Computed values

1. Ir(cyclo[C(CH$_2$)CHCHCHCH])* → Ir* + cyclo[C(CH$_2$)CHCHCHCH]* on the Ir(211) surface bearing 3.7 O per nm², in-plane cell area 1.09 nm²: rev-vdW-DF2 (remark: the barrier may be far too high, as the path may not begin at the reactant's lowest pose; the layer rearranges into a higher form than its reference, and a lower one may exist; DFT didn't follow the whole path) Ir-C separation at the saddle point for the dissociating bond 2.43 Å, magnitude of the TS imaginary frequency with the slab atoms held fixed 72 cm^-1, Bader charge on the adsorbate in the transition state (net) -0.10 e, E$_{ZPE}$(TS) − E$_{ZPE}$(IS) -0.09 eV